Simulation summary

Al1 Ge1 (Pmma) / DFT (r2SCAN) / crystallographic density Dx 4.25 g/cc / signed distance to the hull of all other phases (positive above) 18 meV per atom / energy of cohesion 3.72 eV atom⁻¹ / N(EF) 0.20 per eV per atom
Nb1 P2 Se7 (C2/m) / r²SCAN+rVV10 / crystallographic density Dx 4.43 g/cc / signed distance to the hull of all other phases (positive above) -3 meV per atom / energy of cohesion 3.64 eV atom⁻¹
In5AlO4 (R-3m) / DFT (r2SCAN) / crystallographic density Dx 6.70 g/cc / signed distance to the hull of all other phases (positive above) 35 meV per atom / energy of cohesion 4.26 eV atom⁻¹ / N(EF) 0.14 per eV per atom
GaNbWO6 (Cmmm), no spin / DFT (r2SCAN) / crystallographic density Dx 7.49 g/cc / energy of cohesion 6.17 eV atom⁻¹
Co1 F4 Li1 (P2₁/c) / DFT (r2SCAN) / crystallographic density Dx 3.69 g/cc / signed distance to the hull of all other phases (positive above) -21 meV per atom / energy of cohesion 4.17 eV atom⁻¹
Nb1 O5 W1 (C2/c) / r²SCAN+U / crystallographic density Dx 6.91 g/cc / signed distance to the hull of all other phases (positive above) 32 meV per atom
FeTiO3F (P21) / r²SCAN+U / crystallographic density Dx 4.37 g/cc / signed distance to the hull of all other phases (positive above) 16 meV per atom [experimental value: FeTiO3F (rutile, P42/mnm): density = 4.39 g/cm³ (X-ray density, X-ray cell)]
Ru7Si8 (R3) / DFT (r2SCAN) / crystallographic density Dx 7.71 g/cc / signed distance to the hull of all other phases (positive above) 59 meV per atom / energy of cohesion 6.01 eV atom⁻¹ / N(EF) 0.38 per eV per atom
C2 Mn2 Si1 Ta1 (P6₃/mmc) / DFT (r2SCAN) / crystallographic density Dx 8.45 g/cc / signed distance to the hull of all other phases (positive above) 181 meV per atom / energy of cohesion 5.94 eV atom⁻¹ / N(EF) 0.24 per eV per atom
Mn1 P4 Si2 (Cm) / DFT (PBEsol) / crystallographic density Dx 3.64 g/cc / signed distance to the hull of all other phases (positive above) 82 meV per atom / N(EF) 0.35 per eV per atom
O3 Ti1 Zr1 (Ibca) / r²SCAN+U / crystallographic density Dx 5.00 g/cc / signed distance to the hull of all other phases (positive above) 66 meV per atom
Ca1 O5 Sc2 Sr1 (P2₁/c) / DFT (r2SCAN) / crystallographic density Dx 4.20 g/cc / signed distance to the hull of all other phases (positive above) 36 meV per atom / energy of cohesion 6.42 eV atom⁻¹
Cu1 Fe1 O6 Ru2 (C2/m) / r²SCAN+U / crystallographic density Dx 6.18 g/cc / signed distance to the hull of all other phases (positive above) 283 meV per atom / N(EF) 0.28 per eV per atom
Ge4 K3 Li1 (Pnma) / DFT (r2SCAN) / crystallographic density Dx 2.93 g/cc / signed distance to the hull of all other phases (positive above) -3 meV per atom / energy of cohesion 2.78 eV atom⁻¹
Mn2 Rh1 Ti1 (Fm-3m) / DFT (r2SCAN) / crystallographic density Dx 7.56 g/cc / signed distance to the hull of all other phases (positive above) 189 meV per atom / energy of cohesion 4.41 eV atom⁻¹ / N(EF) 1.32 per eV per atom
As1 Ir1 Ti1 (Pnma) / r²SCAN+rVV10 / crystallographic density Dx 11.62 g/cc / signed distance to the hull of all other phases (positive above) 152 meV per atom / energy of cohesion 5.99 eV atom⁻¹ / N(EF) 0.20 per eV per atom
Ca2Cu3Mn3Ti2Tc6O24 (P2) / r²SCAN+U / crystallographic density Dx 5.84 g/cc / signed distance to the hull of all other phases (positive above) 48 meV per atom
LaCu3Sb2 (P21/m) / r²SCAN+rVV10 / crystallographic density Dx 7.75 g/cc / signed distance to the hull of all other phases (positive above) 59 meV per atom / energy of cohesion 4.21 eV atom⁻¹ / N(EF) 0.28 per eV per atom
Al24 Mn1 Ti7 (P4mm) / DFT (r2SCAN) / crystallographic density Dx 3.48 g/cc / signed distance to the hull of all other phases (positive above) 14 meV per atom / energy of cohesion 4.22 eV atom⁻¹ / N(EF) 0.30 per eV per atom
C1 Cu1 Ta4 (C2/m) / DFT (r2SCAN) / crystallographic density Dx 14.74 g/cc / signed distance to the hull of all other phases (positive above) 72 meV per atom / energy of cohesion 7.50 eV atom⁻¹ / N(EF) 0.56 per eV per atom
Ga1 Mn1 Si1 (I4mm) / DFT (r2SCAN) / crystallographic density Dx 6.99 g/cc / signed distance to the hull of all other phases (positive above) 162 meV per atom / energy of cohesion 3.65 eV atom⁻¹
O1 Sr1 Ti1 (P-1), spin polarization neglected / DFT (r2SCAN) / crystallographic density Dx 4.84 g/cc / energy of cohesion 5.03 eV atom⁻¹ / N(EF) 0.393 per eV per atom
Bi1 Mg3 O5 (P-1), spin polarization neglected / r²SCAN+rVV10 / crystallographic density Dx 5.93 g/cc / energy of cohesion 4.80 eV atom⁻¹ / N(EF) 0.054 per eV per atom
Ga1 N4 Ti3 (P3m1) / DFT (r2SCAN) / crystallographic density Dx 5.47 g/cc / signed distance to the hull of all other phases (positive above) 126 meV per atom / energy of cohesion 6.00 eV atom⁻¹ / N(EF) 0.31 per eV per atom
Rh1 S4 V1 (P-3m1) / r²SCAN+rVV10 / crystallographic density Dx 3.91 g/cc / signed distance to the hull of all other phases (positive above) 198 meV per atom / energy of cohesion 4.48 eV atom⁻¹ / N(EF) 0.56 per eV per atom
NiZrSnO6 (P312) / r²SCAN+U+rVV10 / crystallographic density Dx 6.11 g/cc
Mg5 O3 Se2 (P-42m) / r²SCAN+rVV10 / crystallographic density Dx 3.28 g/cc / energy of cohesion 4.56 eV atom⁻¹
Ag1 Ir2 O6 Sc1 (Cmmm) / DFT (r2SCAN) / crystallographic density Dx 9.69 g/cc / signed distance to the hull of all other phases (positive above) 370 meV per atom / energy of cohesion 5.02 eV atom⁻¹ / N(EF) 0.60 per eV per atom
Cu2 Ru1 Te3 (Pm) / r²SCAN+rVV10 / crystallographic density Dx 8.27 g/cc / signed distance to the hull of all other phases (positive above) 58 meV per atom / energy of cohesion 3.93 eV atom⁻¹ / N(EF) 0.22 per eV per atom
Sn2Ge2Sb5 (R-3m) / r²SCAN+rVV10 / crystallographic density Dx 6.56 g/cc / signed distance to the hull of all other phases (positive above) 107 meV per atom / energy of cohesion 3.13 eV atom⁻¹ / N(EF) 0.47 per eV per atom
Ba2 Hf1 O4 (I4/mmm) / DFT (r2SCAN) / crystallographic density Dx 7.34 g/cc / signed distance to the hull of all other phases (positive above) -10 meV per atom / energy of cohesion 6.54 eV atom⁻¹
Ba3 Bi4 Zn3 (C2/c) / DFT (r2SCAN) / crystallographic density Dx 7.03 g/cc / signed distance to the hull of all other phases (positive above) 18 meV per atom / energy of cohesion 2.67 eV atom⁻¹